Simulation summary

Formula, Space group, Theory, PBEsol Reuss bulk modulus KR at room temperature [GPa]
MgCo, No. 227, "PBEsol, Reuss's bound at 300 K", 77.4